Simulation summary

We ran HSE06+D3(BJ) on TiPt2S5Se (No. 156) (+2% biaxial strain parallel to (0001), zero out-of-plane strain) and found that its calculated band gap is 0.81 eV.
We ran M06-SX on Sn2Zr2Se7Te (No. 6) and found that its calculated band gap is 0.00 eV.
When Cd3S2Se (P-4m2) is calculated with GLLB-SC, the calculated band gap is 1.81 eV.
When In3GaAs2Sb2 (No. 38) (+2% biaxial strain parallel to (010)) is calculated with GGA-PBEsol, the calculated band gap is 0.00 eV.
We ran HSE06 hybrid DFT on Au3CuIn2 (P3m1) (on the lattice of Au3AgIn2) and found that its calculated band gap is 0.00 eV.
We ran optB88-vdW on Ag3ZrSe4 (Pc) and found that its calculated band gap is 0.00 eV.
When CoNi2 (Cmcm) is calculated with GGA-PBEsol, the calculated band gap is 0.00 eV.
When ZnGa2SnO6 (No. 146) (+3% uniaxial deformation along [11-20]) is calculated with DSH, the calculated band gap is 4.60 eV.